Calculated properties

formula & space group & system & functional & remark & result \\
\hline
Zr6O & P-31m & interstitial O & DFT-r2SCAN & - & O–host binding energy for a single guest atom 6.04 eV; partial atomic volume of a single added O atom 1.0 Å3; net spin moment change of the simulation cell after inserting one oxygen atom 0.00 μB \\
half-Heusler ZnNiSb & - & oxygen at an interstitial site & DFT-r2SCAN & - & O–host binding energy for a single guest atom 0.32 eV; partial atomic volume of a single added O atom 15.2 Å3; net spin moment change of the simulation cell after inserting one oxygen atom 0.00 μB \\
orthorhombic IrNbGe & Pnma & oxygen at an interstitial site & DFT-r2SCAN & - & O–host binding energy for a single guest atom 0.71 eV; partial atomic volume of a single added O atom 8.2 Å3; net spin moment change of the simulation cell after inserting one oxygen atom 0.00 μB \\
tetragonal Pt4Pd4Nb & I4/mmm & oxygen at an interstitial site & DFT-r2SCAN & - & O–host binding energy for a single guest atom -0.76 eV; partial atomic volume of a single added O atom 12.9 Å3; net spin moment change of the simulation cell after inserting one oxygen atom 0.00 μB \\
half-Heusler BiPtDy & - & oxygen at an interstitial site & DFT-r2SCAN & 4f moments left out & O–host binding energy for a single guest atom 1.74 eV; partial atomic volume of a single added O atom 14.8 Å3; net spin moment change of the simulation cell after inserting one oxygen atom 0.00 μB \\
tetragonal Ru2Ge3 & - & oxygen at an interstitial site & DFT-r2SCAN & - & O–host binding energy for a single guest atom -0.19 eV; partial atomic volume of a single added O atom 8.7 Å3; net spin moment change of the simulation cell after inserting one oxygen atom 0.00 μB \\
L12 ScAl3 & Pm-3m & interstitial O & DFT-r2SCAN & - & O–host binding energy for a single guest atom 3.10 eV; partial atomic volume of a single added O atom 11.9 Å3; net spin moment change of the simulation cell after inserting one oxygen atom 0.00 μB \\
tetragonal Cu4Si & I4/m & oxygen at an interstitial site & DFT-r2SCAN & - & O–host binding energy for a single guest atom 0.59 eV; partial atomic volume of a single added O atom 12.6 Å3; net spin moment change of the simulation cell after inserting one oxygen atom 0.00 μB \\
orthorhombic PtTiSi & Pnma & oxygen at an interstitial site & BEEF-vdW & - & O–host binding energy for a single guest atom 1.81 eV; partial atomic volume of a single added O atom 8.5 Å3; net spin moment change of the simulation cell after inserting one oxygen atom 0.00 μB \\
C49 HfSi2 & Cmcm & interstitial O & DFT-r2SCAN & - & O–host binding energy for a single guest atom 1.35 eV; partial atomic volume of a single added O atom 14.6 Å3; net spin moment change of the simulation cell after inserting one oxygen atom 0.00 μB \\
triclinic Ni7CoSi8 & P-1 & oxygen at an interstitial site & DFT-r2SCAN & - & O–host binding energy for a single guest atom 0.14 eV; partial atomic volume of a single added O atom 11.8 Å3; net spin moment change of the simulation cell after inserting one oxygen atom 0.00 μB \\
CrB-type YSi & Cmcm & interstitial O & DFT-r2SCAN & - & O–host binding energy for a single guest atom 4.41 eV; partial atomic volume of a single added O atom 6.7 Å3; net spin moment change of the simulation cell after inserting one oxygen atom 0.00 μB \\
Sc3HfN4 & Cmmm & interstitial O & DFT-r2SCAN & - & O–host binding energy for a single guest atom 0.13 eV; partial atomic volume of a single added O atom 13.3 Å3; net spin moment change of the simulation cell after inserting one oxygen atom 0.00 μB \\
cubic W7Ta & Im-3m & oxygen at an interstitial site & BEEF-vdW & - & O–host binding energy for a single guest atom -0.48 eV; partial atomic volume of a single added O atom 10.0 Å3; net spin moment change of the simulation cell after inserting one oxygen atom 0.00 μB \\
hexagonal AlNi6Ta & P6_3/mmc & oxygen at an interstitial site & DFT-r2SCAN & - & O–host binding energy for a single guest atom 0.44 eV; partial atomic volume of a single added O atom 11.1 Å3; net spin moment change of the simulation cell after inserting one oxygen atom 1.75 μB \\
orthorhombic HfAs2 & Pnma & oxygen at an interstitial site & DFT-r2SCAN & in a cell of 24 atoms & O–host binding energy for a single guest atom 1.66 eV; partial atomic volume of a single added O atom 11.9 Å3 \\
MnCuAs & Pnma & interstitial O & DFT-r2SCAN & may include the filling of a band, with a doubt in its output & O–host binding energy for a single guest atom 1.07 eV \\
Zr5Al3N & P63/mcm & interstitial O & DFT-r2SCAN & - & O–host binding energy for a single guest atom 4.16 eV; partial atomic volume of a single added O atom 4.9 Å3; net spin moment change of the simulation cell after inserting one oxygen atom 0.00 μB \\
orthorhombic HfSc4N5 & Immm & oxygen at an interstitial site & DFT-r2SCAN & - & O–host binding energy for a single guest atom 0.05 eV; partial atomic volume of a single added O atom 13.4 Å3; net spin moment change of the simulation cell after inserting one oxygen atom 0.00 μB \\
trigonal Nb10Ge7 & P-31m & oxygen at an interstitial site & DFT-r2SCAN & - & O–host binding energy for a single guest atom 1.95 eV; partial atomic volume of a single added O atom 5.9 Å3; net spin moment change of the simulation cell after inserting one oxygen atom 0.00 μB \\
monoclinic Ir2La2Si & C2/c & oxygen at an interstitial site & DFT (LDA) & - & O–host binding energy for a single guest atom 4.51 eV; partial atomic volume of a single added O atom 6.2 Å3; net spin moment change of the simulation cell after inserting one oxygen atom 0.00 μB \\
Mg2TeSe & R3m & interstitial O & r2SCAN+rVV10 & may include the filling of a band & O–host binding energy for a single guest atom 1.12 eV \\
orthorhombic Nd3SbTe2 & Immm & oxygen at an interstitial site & r2SCAN+rVV10 & 4f moments left out & O–host binding energy for a single guest atom 4.22 eV; partial atomic volume of a single added O atom 11.3 Å3; net spin moment change of the simulation cell after inserting one oxygen atom 0.00 μB \\
Ca2Ga3 & Fdd2 & interstitial O & DFT-r2SCAN & - & O–host binding energy for a single guest atom 4.13 eV; partial atomic volume of a single added O atom 10.3 Å3; net spin moment change of the simulation cell after inserting one oxygen atom 0.00 μB \\
Hf8N5 & P-4m2 & interstitial O & DFT-r2SCAN & - & O–host binding energy for a single guest atom 4.70 eV; partial atomic volume of a single added O atom -0.3 Å3; net spin moment change of the simulation cell after inserting one oxygen atom 0.00 μB \\
tetragonal Al4Mg8Ba & I4/mmm & oxygen at an interstitial site & DFT-r2SCAN & - & O–host binding energy for a single guest atom 5.06 eV; partial atomic volume of a single added O atom -3.6 Å3; net spin moment change of the simulation cell after inserting one oxygen atom 0.00 μB \\
cubic Hf6ScN8 & Fm-3m & oxygen at an interstitial site & revTPSS & - & O–host binding energy for a single guest atom -0.52 eV; partial atomic volume of a single added O atom 10.2 Å3; net spin moment change of the simulation cell after inserting one oxygen atom 0.00 μB \\
tetragonal AlCo14 & P4_2/mnm & oxygen at an interstitial site & DFT-r2SCAN & with a doubt in its output & O–host binding energy for a single guest atom 0.50 eV \\
rhombohedral Hf4ScN5 & R-3m & oxygen at an interstitial site & DFT-PBEsol & - & O–host binding energy for a single guest atom 0.47 eV; partial atomic volume of a single added O atom 11.6 Å3; net spin moment change of the simulation cell after inserting one oxygen atom 0.00 μB \\
orthorhombic GaTa4C2 & Cmcm & oxygen at an interstitial site & DFT-r2SCAN & - & O–host binding energy for a single guest atom 1.69 eV; partial atomic volume of a single added O atom 8.7 Å3; net spin moment change of the simulation cell after inserting one oxygen atom 0.00 μB \\
cubic Hf3ScN4 & Pm-3m & oxygen at an interstitial site & DFT-r2SCAN & sensitive to the k-mesh & O–host binding energy for a single guest atom 0.80 eV \\
gamma-Nb4N3 & I4/mmm & interstitial O & DFT-r2SCAN & - & O–host binding energy for a single guest atom 2.47 eV; partial atomic volume of a single added O atom 4.3 Å3; net spin moment change of the simulation cell after inserting one oxygen atom 0.00 μB \\